Q: What does HSE06 give for As on N's site next to Li on Ga's site in wurtzite GaN [P63mc] (charge +1, spin 1/2, about C1 symmetry, nucleus: Ga with 4 N at 1.91 to 2.26 Å and 1 Li at 2.51 Å, 4.02 Å from the atom with the most spin) (remark: a lower, rearranged state exists)?
A: The ⁶⁹Ga quadrupolar coupling constant C$_{Q}$ is 55.4 MHz, the EFG asymmetry parameter η is 0.15, the net unpaired spin inside the atomic Voronoi polyhedron is 0.004 electrons, the PAW-sphere s spin population of the atom is 0.001 electrons and the site-projected net spin of p character (PAW sphere) is 0.003 electrons.

Task: estimate the HSE06 result for substitutional tantalum on the gallium site in β-gallium(III) oxide (charge +1, spin 1/2, on the Ga site with 6 O at a mean 2.00 Å, about Cs symmetry, nucleus: Ga with 4 O at 1.82 to 1.90 Å, 3.38 Å from the atom with the most spin) (remark: sensitive to the k-mesh).
Answer: ⁶⁹Ga quadrupolar coupling constant C$_{Q}$ 21.8 MHz, EFG asymmetry parameter η 0.09, net unpaired spin inside the atomic Voronoi polyhedron 0.001 electrons and PAW-sphere s spin population of the atom 0.001 electrons